triclinic MgAg7Zn4 (space group P-1) was studied in DFT (r2SCAN), where its second-order elastic constant C44 equals 21.7 GPa, its second-order elastic constant C55 equals 37.1 GPa, its second-order elastic constant C66 equals 30.5 GPa, its second-order elastic constant C14 equals -1.8 GPa, its second-order elastic constant C15 equals 13.7 GPa and its second-order elastic constant C16 equals 5.1 GPa. FeS6F2 (space group P-1) was studied in r²SCAN+rVV10, where its second-order elastic constant C24 equals -9.4 GPa, its second-order elastic constant C25 equals -1.0 GPa, its second-order elastic constant C26 equals 0.6 GPa, its second-order elastic constant C34 equals -9.7 GPa, its second-order elastic constant C35 equals 3.0 GPa and its second-order elastic constant C36 equals -0.9 GPa. tetragonal LaPdSb2 (space group P4/nmm) was studied in r²SCAN+rVV10, where its second-order elastic constant C11 equals 120 GPa, its second-order elastic constant C12 equals 51.5 GPa, its second-order elastic constant C13 equals 51.0 GPa, its second-order elastic constant C33 equals 100 GPa, its second-order elastic constant C44 equals 27.6 GPa and its second-order elastic constant C66 equals 35.2 GPa. monoclinic CaZn11Al (space group C2/m) was studied in DFT (r2SCAN), where its second-order elastic constant C46 equals -1.1 GPa. Within DFT (r2SCAN), orthorhombic TiNiP2 (space group Pnma) is found to have a second-order elastic constant C44 of 124 GPa, a second-order elastic constant C55 of 79.3 GPa and a second-order elastic constant C66 of 117 GPa. orthorhombic MnIrSi (space group Pnma) was studied in DFT (r2SCAN), where its second-order elastic constant C11 equals 249 GPa, its second-order elastic constant C12 equals 102 GPa, its second-order elastic constant C13 equals 119 GPa, its second-order elastic constant C22 equals 287 GPa, its second-order elastic constant C23 equals 158 GPa and its second-order elastic constant C33 equals 372 GPa. Within DFT (r2SCAN), tetragonal FeIr5In4 (space group P4/mmm) is found to have a second-order elastic constant C11 of 307 GPa, a second-order elastic constant C12 of 120 GPa, a second-order elastic constant C13 of 189 GPa, a second-order elastic constant C33 of 243 GPa, a second-order elastic constant C44 of 93.7 GPa and a second-order elastic constant C66 of 83.4 GPa. Within DFT (r2SCAN), orthorhombic Zr2Mn2Sn (space group Cmmm) is found to have a second-order elastic constant C44 of 42.5 GPa, a second-order elastic constant C55 of 54.3 GPa and a second-order elastic constant C66 of 61.9 GPa. Within DFT (r2SCAN), triclinic Ca(PF6)F (space group P-1) is found to have a second-order elastic constant C44 of 31.0 GPa, a second-order elastic constant C55 of 13.1 GPa, a second-order elastic constant C66 of 17.8 GPa, a second-order elastic constant C14 of -1.5 GPa, a second-order elastic constant C15 of 1.1 GPa and a second-order elastic constant C16 of -7.2 GPa. Within r²SCAN+rVV10, AlTeSe4 (space group P2/m) is found to have a second-order elastic constant C44 of 9.3 GPa, a second-order elastic constant C55 of 11.1 GPa, a second-order elastic constant C66 of 38.2 GPa, a second-order elastic constant C15 of 4.9 GPa, a second-order elastic constant C25 of -5.2 GPa and a second-order elastic constant C35 of -0.1 GPa. Be3(PO4)2·2H2O (space group C2/c) was studied in DFT (r2SCAN), where its second-order elastic constant C46 equals -1.5 GPa. CrCoP2 (space group Pmn21) was studied in DFT (r2SCAN), where its second-order elastic constant C11 equals 229 GPa, its second-order elastic constant C12 equals 75.4 GPa, its second-order elastic constant C13 equals 100 GPa, its second-order elastic constant C22 equals 331 GPa, its second-order elastic constant C23 equals 92.5 GPa and its second-order elastic constant C33 equals 294 GPa. Within DFT (r2SCAN), triclinic K4Nb2Si8O23 (space group P-1) is found to have a second-order elastic constant C45 of -7.7 GPa, a second-order elastic constant C46 of -2.0 GPa and a second-order elastic constant C56 of 1.0 GPa. Within DFT (r2SCAN), cubic HfTaCr4 (space group F-43m) is found to have a second-order elastic constant C11 of 334 GPa, a second-order elastic constant C12 of 179 GPa and a second-order elastic constant C44 of 97.7 GPa. Within DFT (r2SCAN), orthorhombic Ca2RhPtZn (space group Imm2) is found to have a second-order elastic constant C44 of 23.8 GPa, a second-order elastic constant C55 of 49.0 GPa and a second-order elastic constant C66 of 33.1 GPa. Within DFT (r2SCAN), Mg4Pd2Sn5 (space group P2/m) is found to have a second-order elastic constant C46 of 0.4 GPa. Ba2IrPdN (space group P4/mmm) was studied in r²SCAN+rVV10, where its second-order elastic constant C11 equals 108 GPa, its second-order elastic constant C12 equals 33.3 GPa, its second-order elastic constant C13 equals 26.1 GPa, its second-order elastic constant C33 equals 351 GPa, its second-order elastic constant C44 equals 14.8 GPa and its second-order elastic constant C66 equals 21.4 GPa. orthorhombic MgHf3N (space group Cmcm) was studied in DFT (r2SCAN), where its second-order elastic constant C44 equals 85.6 GPa, its second-order elastic constant C55 equals 74.9 GPa and its second-order elastic constant C66 equals 83.5 GPa. Within DFT (r2SCAN), Y2Pd2Cu3 (space group C2/m) is found to have a second-order elastic constant C11 of 165 GPa, a second-order elastic constant C12 of 81.5 GPa, a second-order elastic constant C13 of 73.8 GPa, a second-order elastic constant C22 of 161 GPa, a second-order elastic constant C23 of 102 GPa and a second-order elastic constant C33 of 140 GPa. tetragonal CaPt2AlSn (space group P4/nmm) was studied in DFT (r2SCAN), where its second-order elastic constant C11 equals 113 GPa, its second-order elastic constant C12 equals 76.3 GPa, its second-order elastic constant C13 equals 105 GPa, its second-order elastic constant C33 equals 161 GPa, its second-order elastic constant C44 equals 35.1 GPa and its second-order elastic constant C66 equals 6.1 GPa. hexagonal AcBr3 (space group P63/m) was studied in r²SCAN+rVV10, where its second-order elastic constant C11 equals 40.6 GPa, its second-order elastic constant C12 equals 17.3 GPa, its second-order elastic constant C13 equals 26.3 GPa, its second-order elastic constant C33 equals 58.2 GPa and its second-order elastic constant C44 equals 23.5 GPa. Within DFT (r2SCAN), tetragonal Y2AgZn4Al3 (space group P-4m2) is found to have a second-order elastic constant C11 of 134 GPa, a second-order elastic constant C12 of 49.1 GPa, a second-order elastic constant C13 of 67.0 GPa, a second-order elastic constant C33 of 132 GPa, a second-order elastic constant C44 of 45.5 GPa and a second-order elastic constant C66 of 44.2 GPa. Within r²SCAN+rVV10, PtIrTe4 (space group P2/m) is found to have a second-order elastic constant C11 of 63.0 GPa, a second-order elastic constant C12 of 30.3 GPa, a second-order elastic constant C13 of 31.9 GPa, a second-order elastic constant C22 of 163 GPa, a second-order elastic constant C23 of 55.3 GPa and a second-order elastic constant C33 of 162 GPa. rhombohedral Mn3TiSe6 (space group R3) was studied in DFT (r2SCAN), where its second-order elastic constant C11 equals 104 GPa, its second-order elastic constant C12 equals 52.9 GPa, its second-order elastic constant C13 equals 51.8 GPa, its second-order elastic constant C33 equals 101 GPa, its second-order elastic constant C44 equals 24.7 GPa and its second-order elastic constant C14 equals -3.0 GPa.